Within rev-vdW-DF2, adsorbed SiI2OCH(CH3)2 on Si–Ti-terminated C54-TiSi2(131) (lattice constants ordered a < b < c) (remark: some starts fell apart, so it may be short-lived) is found to have a net charge of the adsorbed species by Bader analysis of -0.72 e, a ΔΦ upon adsorption (1 adsorbate per 1.11 nm²) of -0.06 eV and a wavenumber of the stiffest harmonic adsorbate mode of 3048 cm-1. The band of the symmetric C-H stretch of CH3 bonded to Al (one mode per cell) at the reacting site after the step O-H* + AlMe3 → O-AlMe2* + CH4 on hydroxylated monoclinic HfO2(-111) with terminal and bridging OH densities of 2.3 and 2.3 nm⁻² respectively (cell covering 1.3 square nanometres) was studied in r2SCAN+rVV10 (remark: such values missed their lab check in r2SCAN+rVV10; the product may have lower forms), where its harmonic vibrational wavenumber ν̃ equals 2991 cm-1, its Morse-corrected vibrational frequency equals 2863 cm-1 and its harmonic wavenumber with deuterium substituted for hydrogen equals 2150 cm-1. Within RPBE//rev-vdW-DF2, a NH adlayer on the Al/Cu-terminated (001) surface of η2-CuAl (axis setting b < c < a) (1.23 nm² of surface per periodic cell) (remark: not checked against measurements) is found to have an integral formation energy per adsorbate at 0.8 nm⁻², NH3(g)/H2(g) references of 0.15 eV. Within r2SCAN+rVV10//rev-vdW-DF2, C2H5 on the Ru(0001) surface at a 2,3-dimethyl-1,3-butadiene precoverage of 1.3 molecules nm⁻² (1.59 nm² cell, dmbd: 2,3-dimethylbutadiene) (remark: the same calculation in rev-vdW-DF2 missed its lab check on clean surfaces; the clean surface's cell may differ in width) is found to have a shift in adsorption energy vs. the clean surface (positive if weaker) of 0.20 eV. A Cl atom (in C2H7Cl2HfN2; bonded to Hf; accepting an H bond from O; one of 2 alike) of the adsorbed product of the step O-HfCl3* + Me2NNH2 → O-HfCl2(NHNMe2)* + HCl (earlier: HfCl4 binds at O-H and loses Cl as HCl) on (101) surface of α-cristobalite SiO2 with a single-silanol density of 4.9 nm⁻² (coverage 0.61 × 10¹⁴ cm⁻²) was studied in PBEsol ΔSCF on r2SCAN+rVV10 geometries (remark: not checked against measurements; the product may have lower forms), where its Cl 2p3/2 XPS chemical shift referenced to the Cl atom bonded to Hf in the free HfCl4 molecule equals -1.52 eV. Within optB88-vdW//rev-vdW-DF2, Al(CH3)3* → Al(CH3)2* + CH3* on Al3Ta(110) with Al termination and a N(CH3)2 precoverage of 3.6 per nm² (1.4 nm² of surface per periodic cell) (remark: this method puts whole depositions too far uphill; it may split as it lands; the layer rearranges into a higher form than its reference, and a lower one may exist) is found to have a reaction energy with each species adsorbed separately of -0.13 eV. Within r2SCAN+rVV10 on r2SCAN geometries, cleavage fracture on (001) planes in niobium arsenide (NbAs) in I4_1md (NbAs-type lattice, fracture surfaces ending in Nb and As respectively, their top layers 1.97 Å apart in the bulk) (remark: not checked against measurements; r2SCAN probably overstates the clean faces' magnetism; the clean faces are a reconstruction, which may need heat to form) is found to have a relaxed W_sep (1×1 cell, total for the two surfaces) of 2.83 J/m^2. Within HISS, an O vacancy near the interface of amorphous La2O3 on amorphous SiO2 (4.1 Å into the amorphous La2O3 from interface 1, at a site bonded to 4 La) (remark: one site in one model; shallow levels aren't counted; a nearby site is lower; a lower state of another sort isn't counted; a lower structure may be missing) is found to have a stable charge state q at EF = EV (amorphous La2O3) of 2 e and a stable defect charge for the Fermi level at the bottom of the conduction band of amorphous La2O3 of 0.00 e. Within HISS, a Mg dopant on a Zr site in monoclinic zirconia (μ_tot(q = +2) = 2 μB, μ_tot(q = +1) = 1 μB) (remark: the same atoms are lower as another defect; such values missed their lab check) is found to have an energy released on relaxing charge state +2 from the equilibrium geometry of charge state +1 to its own of 1.07 eV, a Huang–Rhys factor in charge state +2, starting from the geometry of charge state +1 of 26, an accepting-mode phonon energy ħΩ for charge state +2, along the +2/+1 configuration coordinate of 35 meV, an energy released on relaxing charge state +1 from the equilibrium geometry of charge state +2 to its own of 1.46 eV, a Huang–Rhys factor in charge state +1, starting from the geometry of charge state +2 of 35 and an accepting-mode phonon energy ħΩ for charge state +1, along the +2/+1 configuration coordinate of 37 meV. the aqueous cleavage of the Si-O bond of Si(OSiH3)2(O⁻)-OSiH3 (a cluster model of SiO2 in an alkali) by F⁻ (3 additional explicit water molecules, 1 M etchant, associative mechanism) was studied in ωB97M-V/C-PCM//B3LYP-D4 (remark: this method missed its lab check; a structure keeps a stray imaginary mode; continuum solvation is poor at so high a charge), where its ΔG‡_TS2 vs. infinitely separated reactants, Si-O formation with Si-O scission, 25 °C equals 67.2 kJ mol⁻¹. the reaction Al(CH3CH(CH2)CH3)2(dmap)* → Al(CH3CH(CH2)CH3)2* + dmap* on Al-terminated NiAl(100) (dmap: 1-dimethylamino-2-propoxide) was studied in optB88-vdW//rev-vdW-DF2 (remark: the same calculation in rev-vdW-DF2 missed its lab check), where its barrier height from the adsorbed reactant to the transition state equals 0.76 eV and its Ea,app (from the gas-phase reactant) equals -2.06 eV. Randomly distributed substitutional W on Rh sites in rhodium (Rh) in Fm-3m (2.9 defects per 100 lattice sites, static lattice, directionally averaged) was studied in LDA + Kubo-Greenwood on PBEsol geometries, where its residual resistivity ρ0 equals 6.8 μΩ·cm and its residual electrical resistivity normalized by defect concentration equals 2.4 μΩ cm per % of sites. Within r2SCAN, an O vacancy holding one H (charge 0; as H on metal; the missing O was bonded to 1 In and 2 Zn; nearest metals Zn at 1.7 Å, Zn at 2.0 Å, In at 2.3 Å, Zn at 3.0 Å and Zn at 3.1 Å) in amorphous 1:1:2 indium-gallium-zinc oxide (remark: not checked against measurements; a learned potential made the glass; this form is never the stable one in HSE06) is found to have an RMS field spread σB of the whole In, Ga and H EPR hyperfine pattern about its center of gravity of 166.5 mT, a residual In, Ga and H hyperfine-induced ESR width without the dominant nucleus (SD of the full spectrum about its centre) of 48.0 mT and a spin participation ratio (as a fraction of a cell of about 160 atoms) of 0.050. Within harmonic transition-state theory on optB88-vdW//rev-vdW-DF2, the reaction IrF6* + H* → IrF5* + HF* on Ir(211) precovered with 5.5 H per nm² (1.09 nm² of surface per periodic cell) (remark: the same calculation in rev-vdW-DF2 missed its lab check on clean surfaces' barriers; only an estimate, as no saddle converged; may be too fast, as any rise to the separated fragments isn't counted) is found to have a base-10 logarithm of the per-site forward rate constant in s⁻¹ at 200 °C and unit coverages of 4.7, a base-10 logarithm of the per-site forward rate constant in s⁻¹ at 300 °C and unit coverages of 6.3 and a base-10 logarithm of the per-site forward rate constant in s⁻¹ at 400 °C and unit coverages of 7.4. The band of the C-C stretch of CH3 bonded to C (mixed with the rock of CH3 bonded to C; the higher in wavenumber of 2 such; one mode per cell) at the reacting site after the step Si-H* + Ru(EtCp)(dmpd) → Si-Ru(EtCp)* + Hdmpd (dmpd = 2,4-dimethylpentadienyl) on H-saturated Si(100)-2×1 (two H per dimer, one on each Si) (cell covering 1.2 square nanometres) was studied in rev-vdW-DF2 (remark: the product may have lower forms), where its mean bond length ⟨r⟩ of the stretching bonds equals 1.527 Å. Ti on Mg's site next to a vacancy of O in MgO in Fm-3m (in its lowest form at each charge) was studied in HSE06 (remark: not checked against measurements), where its relaxation volume of the defect with charge +1, electron chemical potential at the VBM equals 3.3 Å3 and its defect relaxation volume in charge state +1 at EF = E_CBM equals 13.7 Å3. Within r2SCAN molecular dynamics, the recoil ejection of AlCl from the surface of aluminum (111) (clean starting surface, added chlorine coverage 3.6 nm⁻²) (kick along the outward normal to the group fragment of 1 Al and 1 Cl as a whole with ligands that it shared with its neighbours, which has 8 Al-Al and 1 Cl-Al bonds to the surface and whose Al lies 3.55 Å below the highest atom, 0.83 nm² cell at 0 K) (remark: not checked against measurements) is found to have an outward kinetic energy left to the fragment of 1 Al and 1 Cl once it has escaped (estimated after a recoil of 4.001 eV) of 0.43 eV and an outward kinetic energy left to the fragment of 1 Al and 1 Cl once it has escaped (estimated after a recoil of 5.347 eV) of 1.57 eV. Within r2SCAN, interstitial O near the a-HfO2/a-InGaZn4O7 interface (0.1 Å into amorphous InGaZn4O7 from interface 2, bonded to 2 O at charge +2 and to 1 Ga + 1 Hf + 1 Zn at charge -2) (remark: one site in one model; shallow levels aren't counted) is found to have a stable charge state q at EF = EV (amorphous InGaZn4O7) of 1 e and a stable defect charge for the Fermi level at the bottom of the conduction band of amorphous InGaZn4O7 of -2 e. Within RPBE, one Zr adatom at the A step of Cu(111), the step with a square microfacet (remark: the adatom is metastable, as it's lower once it enters or rearranges the surface) is found to have an energy at the lower step edge relative to the terrace of -0.974 eV. Within HSE06 on r2SCAN geometries, an O atom (bonded to 4 In; 3.58 Å from the defect) at an O vacancy (charge +2; the missing O was bonded to 2 In and 1 Ga; nearest metals In at 2.3 Å, Ga at 2.3 Å, In at 2.4 Å, Ga at 3.2 Å and In at 3.4 Å) in amorphous In-Ga oxide (In:Ga = 3:1) (remark: such values missed their lab check; a learned potential made the glass; includes a lasting rearrangement of the glass; the sign means little, as η is near 1) is found to have a C_Q (e²qQ/h) of ¹⁷O of 2.04 MHz. The band of the C-H stretch of CH2 bonded to two Mo and O (the lower in wavenumber of 2 such; one mode per cell) at the reacting site after the step OMe* → H2C=O* + H* (earlier: OMe is adsorbed alone) on Mo(110) with no preadsorbed species (cell covering 1.1 square nanometres) was studied in r2SCAN+rVV10 (remark: the product may have lower forms), where its mean bond length ⟨r⟩ of the stretching bonds equals 1.145 Å and its Cartesian harmonic force constant k coupling the two atoms along their bond equals 18.7 eV/Å². A F–Si defect pair (F_C–Si_C) in 4H-silicon carbide in P6_3mc (4H polytype, charge 0, spin 1/2, on the quasi-cubic site of C and the quasi-cubic site of C, about C1 symmetry, nucleus: Si with 4 Si at 2.17 to 2.21 Å, part of the defect, 3.51 Å from the atom with the most spin) was studied in PBEsol on HSE06 geometries (remark: the isotropic part lacks core polarization), where its isotropic HFCC of ²⁹Si equals -12.7 MHz and its ²⁹Si anisotropic hyperfine parameter b (with A∥ = a + 2b) equals -2.15 MHz. Within HSE06 ΔSCF on r2SCAN+rVV10 geometries, a surface O atom (bonded to 2 In, and to Si of the adsorbate; 0.2 Å above the adsorbate-free surface's top heavy atom) beside reacted SiHCl3 (split into Cl2HSi (on O) and Cl (on In)) on pristine bixbyite-type In2O3(111) (coverage 0.56 × 10¹⁴ cm⁻²) (remark: its lab check passed, but had no case like this; other products may be lower) is found to have an O 1s binding energy (referenced to the vacuum level of the adsorbate-free surface, calibrated to one measured line) of 536.74 eV and a XPS chemical shift of O 1s from the substrate component of 1.83 eV. Within r2SCAN+rVV10, the perovskite compound LaLuO3 (coherent (110) layer, biaxial misfit strain um = +2%, Pnma phase, pseudo-cubic axes ordered a ≤ b) (remark: not checked against measurements) is found to have an a of 4.141 Å, a unit-cell dimension b of 4.141 Å, a c-axis length of 4.233 Å, a volume per f.u. of 72.50 Å3, a mean bridging-anion bond angle between neighbouring octahedra of 142.9 degrees and a largest deviation of α, β or γ from 90° of 2.6 degrees.